## altaite (PbTe), (001) face, slab thickness = 9.7 Å
PET-OMAD-S (machine-learned potential) results
surface energy per unit area: 0.25 J m⁻²